Calculated properties

When Mo2WPt6Cu3 (Cmmm) (-1% biaxial strain in the (001) plane) is calculated with PBEsol, the density of states within about 0.4 eV of the Fermi energy is 0.537 states/eV per atom, the E(ε) − E(0) is 3.263 meV/atom and the mean in-plane stress σ_∥ (positive = tensile) is -3.830 GPa.
When Ba₄CuAgO₈ (Cmmm) is calculated with HSE06, the density of states within about 0.4 eV of the Fermi energy is 0.094 states/eV per atom.
We ran r2SCAN on ordered AlSb₀.₅As₀.₅ (P6̄m2) and found that its density of states within about 0.4 eV of the Fermi energy is 0.294 states/eV per atom.
When W₄Cr₉ (R3̄m) (-2.4% biaxial strain in the (0001) plane, other dimensions held) is calculated with rVV10, the density of states within about 0.4 eV of the Fermi energy is 1.078 states/eV per atom.